compound  space group  system  method  remark  result
amorphous indium zinc oxide with an atomic In:Zn ratio of 1:5  -  Zn atom (bonded to 4 O; 2.35 Å from the defect) at an O vacancy holding two H (charge +2; as one H on metal and a hydroxyl; the missing O was bonded to 4 Zn; nearest metals Zn at 1.9 Å, Zn at 2.0 Å, Zn at 2.2 Å, Zn at 2.4 Å and Zn at 2.7 Å)  r2SCAN  not checked against measurements; a learned potential made the glass; without the cell's charged background, about 0.2 eV higher per unit of positive charge; with the core hole its sign may differ  initial-state contribution to the Zn 1s binding energy shift from the average over Zn atoms in the defect-free film 0.36 eV; ΔEB(Zn 1s, initial state) with respect to the same site in the defect-free cell 0.43 eV
W_Hf near the a-HfO2/monolayer WSe2 interface  -  1.8 Å into the amorphous HfO2 from interface 1, at a site bonded to 5 O  TASK  one site in one model; includes a wider rearrangement of the stack; not converged with the cell's size; the same calculation in HSE06 missed its lab check  effective Hubbard correlation energy U of the defect at charge 0 0.24 eV; effective Hubbard correlation energy U of the defect at charge -1 0.05 eV
gas-phase dissociative ionization e⁻ + MnCp(CO)2(OH2) → MnCp(CO)(OH2) + CO⁺ + 2 e⁻  -  -  PBE0-D3(BJ)//ωB97X-D3(BJ)  not checked against measurements; the double hybrid and the other functionals disagree; a ground state's spin is unsure  thermochemical reaction threshold ΔE(0 K) 15.24 eV
monoclinic Sn5Cu6  #15  η′-phase structure, axes b < c < a, β = 98°, in shear on (110) along [-110], other stresses relaxed  PBEsol  the same calculation in r2SCAN missed its lab check; earlier instabilities weren't tested  ideal shear strength τ_max (first peak of true stress vs. strain) 6.21 GPa
amorphous Ga-Zn oxide (Ga:Zn = 2:1)  -  Ga atom (bonded to 4 O; 3.43 Å from the defect) at an O vacancy holding one H (charge -1; as H on metal; the missing O was bonded to 3 Ga; nearest metals Ga at 1.6 Å, Ga at 1.7 Å, Ga at 2.2 Å, Zn at 3.3 Å and Ga at 3.5 Å)  r2SCAN  not checked against measurements; a learned potential made the glass; metals trap two of the electrons; without the cell's charged background, about 0.2 eV higher per unit of positive charge; with the core hole its sign may differ  initial-state contribution to the Ga 1s binding energy shift from the average over Ga atoms in the defect-free film -0.19 eV; ΔEB(Ga 1s, initial state) with respect to the same site in the defect-free cell 0.07 eV
AlN  -  zirconium–germanium complex (Zr_Al–Ge_Al), charge 0  r2SCAN  such values missed their lab check  N 1s ΔBE (initial state, defective minus perfect crystal, 2-atom average at 4.2 Å from the defect center) -0.59 eV; N 1s binding energy shift relative to defect-free bulk in the initial-state approximation (single atom 5.7 Å from the defect centre) -0.29 eV
amorphous La2Si2O7  -  one He atom, at one cell's bottleneck, in a ring of 3 La, 1 Si and 4 O atoms, centred 1.54 Å from the nearest atom of the undisturbed glass, closest contact He to O 2.30 Å  r²SCAN+rVV10  not checked against measurements; a learned potential made the glass; bonds of the glass change  gas permeation barrier, taken as the maximum insertion energy along the easiest path through the glass with respect to the free gas 0.89 eV; migration barrier from the lowest-energy site to the highest saddle point on the most favorable path through the glass 0.93 eV; ZPE correction to the permeation barrier 0.06 eV
free-standing (100) slab of polar orthorhombic (Pca21) HfO2 with 4 cation layers  -  polar axis c, with 2 H2O taken up on each face per 25 Å² cell  r²SCAN+rVV10  not checked against measurements  ⟨M–H2O⟩ bond length for surface H2O on 1 metal center 2.30 Å; net Bader charge averaged over surface H2O units each bonded to 1 metal ion 0.02 e
HfZrO4  P21  Ag on Zr's site, an ordered alloy  DD-RSH-CAM  -  ZPL energy for electron capture by the -2 charge state 3.46 eV; lattice reorganization energy λ (e⁻ capture, initial q = -2) 1.17 eV; mean phonon energy ħω for electron capture at q = -2 67 meV; Huang–Rhys factor S (lower bound, electron capture, q = -2) 17.4; classical barrier height Eb for radiationless electron capture at defect charge -2 1.12 eV; Eem (radiative e⁻ capture, initial charge -2) 2.29 eV
silylated SiO2 (α-cristobalite, (101) face) with 2.4 –OSi(CH₃)₃ and 2.4 residual OH per nm²  -  Zr atom (in a molecule with no bond to the surface; bonded to 4 N) of intact adsorbed Zr(NMe2)4, coverage 0.61 per nm²  PBEsol ΔSCF on r²SCAN+rVV10 geometries  its lab check passed, but had no case like this; one of several forms of this termination; its calibration, in a metal, may not carry over; less sure for a transition metal in a compound  Zr 3d5/2 core-level binding energy (CLBE, from the surface's pre-adsorption vacuum level, aligned to one measured peak) 184.27 eV
Al3Zr  I4/mmm  free-standing 0.48 nm diameter [110] nanowire, D023 structure, 6 atoms per repeat, as Al4Zr2  RPBE on rescaled r²SCAN geometries  -  maximum atomic magnetic moment 0.36 μB; algebraically smallest magnetic moment on any atom (largest moment defined as positive) -0.02 μB; signed sum of atomic magnetic moments in the 6-atom cell 0.72 μB
InGaZnO4  P2/m  W on In's site next to Zn on Ga's site, Ga and Zn ordered in rows, charge 0, spin 1, on the In site with 6 O at a mean 2.19 Å, about Cs symmetry, nucleus: O with 1 Zn at 2.02 Å, 1 W at 2.03 Å and 2 In at 2.21 to 2.23 Å, 2.03 Å from the atom with the most spin, mean of 2 alike  r²SCAN on HSE06 geometries  sensitive to the k-mesh; in a test radical the isotropic part was over 25% off the all-electron value  isotropic hyperfine parameter a for ¹⁷O -6.07 MHz; uniaxial hyperfine constant b of the oxygen-17 nucleus (A∥ = a + 2b) -2.28 MHz